Cd3Pb3Se2Te4 in P3m1 by PBE => volume 40 Å³ per atom
VBO3 in R-3c, #167, fixed AlBO3 cell by MACE-MPA-0 (machine-learned potential) => shear modulus (Hill average) 90.98 GPa, Young's modulus (Hill average) 250.7 GPa, elastic constant C11 539.7 GPa, elastic constant C12 324.5 GPa, elastic constant C13 277.0 GPa, elastic constant C33 353.7 GPa